Calculated properties

We ran GLLB-SC on Ga2GeSe [I-42d] and found that its electron effective mass is 0.04 m₀.